formula; symmetry; case; method; remark; surface energy [J/m2]; lab value
GaAlO3 (11-20) surface; R-3; 7.4 Å film; GGA-PBE; -; 1.5; -
L12 Co3Pt (111) surface; -; 6.2 Å film; r2SCAN meta-GGA; doubtful: it includes the strain energy of another functional's geometry; 2.0; -
InAlN2 (110) surface; I-42d; 8.4 Å film; GGA-PBE; -; 1.7; -
BaMg2Sb2 (10-11) surface; P-3m1; 14.9 Å film; DFT-LDA; doubtful: it includes the strain energy of another functional's geometry; 0.8; -
Ce2ZrO6 (10-10) surface; P-3m1; 6.6 Å film; SevenNet-l3i5 (machine-learned potential); -; 1.0; -
B1 NaBr (110) surface; -; 10.6 Å film; PBE+D4; -; 0.3; NaBr (Fm-3m): surface energy = 0.178 J/m² ((001) face, extrapolated to 0 K, cleavage or contact angle)
PtNiGe2 (010) surface; Pmc21; 12.1 Å film; GGA-PBE; -; 1.6; -
B3 MgO (110) surface; -; 9.6 Å film; DFT-LDA; -; 1.6; MgO (phase not stated): surface energy = 1.2 J/m² (single crystal, effective cleavage initiation energy, approximate mean, precracked and tested at 77 K, double-cantilever beam cleavage)
HfZr3 (0001) surface; P63/mmc; 5.1 Å film; GGA-PBEsol; -; 1.7; -
WMo6 (001) surface; C2/m; 10.4 Å film; r2SCAN meta-GGA; doubtful: it includes the strain energy of another functional's geometry; 3.3; -
SiGe2N4 (010) surface; P21/m; 6.0 Å film; PET-OMAD-S (machine-learned potential); -; 2.2; -
Li2PdGa (110) surface; F-43m; 12.8 Å film; GGA-PBEsol; -; 1.1; -
YInN2 (110) surface; P4/mmm; 4.8 Å film; GGA-PBE; -; 0.8; -
MnCoCuAl (110) surface; P4mm; 6.3 Å film; SevenNet-l3i5 (machine-learned potential); not the ground state; 1.5; -
RuMnO4; Cmmm; (010) surface, 12.8 Å film; GGA-PBE; doubtful: the run may have ended in a false, metastable or unconverged electronic or spin state; 0.8; -
HgZnSe2 (11-20) surface; P3m1; 8.3 Å film; GGA-PBEsol; -; 0.2; -
antifluorite Na2Te (111) surface; -; 8.2 Å film; MACE-MPA-0 (machine-learned potential); -; 0.2; -
GaAl4As5 (010) surface; Cm; 8.0 Å film; r2SCAN meta-GGA; -; 0.8; -
Ag2CuAl (11-20) surface; P3m1; 8.5 Å film; GGA-PBE; doubtful: it includes the strain energy of another functional's geometry; 1.0; -
TiIrSi (010) surface; Pnma; 3.8 Å film; PET-MAD-S 1.6 (machine-learned potential); -; 2.6; -
PdSe2 (110) surface; Pa-3; 8.8 Å film; SevenNet-0 (machine-learned potential); -; 0.1; -
Si2CGe; P63mc; (10-10) surface, 5.9 Å film; SevenNet-0 (machine-learned potential); -; 0.6; -
PtNiSi2 (010) surface; Pmc21; 11.6 Å film; GGA-PBE; doubtful: it includes the strain energy of another functional's geometry; 2.1; -
Au4Ag; Immm; (001) surface, 14.7 Å film; PET-OMAD-S (machine-learned potential); -; 1.2; -
ZrCuSiAs; P4/nmm; (100) surface, 5.5 Å film; DFT-LDA; -; 2.1; -
AlN; F-43m; (110) surface, 13.9 Å film; r²SCAN+rVV10; -; 2.7; -
BaPbSn2O6; I-42m; (100) surface, 5.8 Å film; GGA-PBEsol; doubtful: it includes the strain energy of another functional's geometry; 0.8; -
W3Ge2Si4 (010) surface; Fmm2; 13.9 Å film; GGA-PBEsol; doubtful: it includes the strain energy of another functional's geometry; 2.1; -
In2PSb (11-20) surface; R-3m; 6.0 Å film; MACE-MPA-0 (machine-learned potential); -; 0.3; -
hexagonal FeTe (11-20) surface; P63/mmc; 4.0 Å film; MACE-MPA-0 (machine-learned potential); -; 0.2; -
NiAs-type NiBi (10-10) surface; P63/mmc; 10.7 Å film; PET-OMat-S (machine-learned potential); -; 0.8; -
YGaAlN3; P21; (100) surface, 15.3 Å film; GGA-PBE; -; 1.6; -